Rb2NaInF6 (space group Fm-3m, No. 225) | PET-OMAD-S (machine-learned potential) | shear modulus (Hill average): 22.05 GPa | Young's modulus (Hill average): 55.71 GPa | elastic constant C11: 76.04 GPa | elastic constant C12: 20.80 GPa | elastic constant C44: 18.96 GPa | Poisson's ratio (Hill average): 0.263
α-MgH2 (space group P42/mnm) | DFT (PBEsol) | shear modulus (Hill average): 32.61 GPa | Young's modulus (Hill average): 80.83 GPa | elastic constant C11: 68.54 GPa | elastic constant C12: 41.27 GPa | elastic constant C13: 31.22 GPa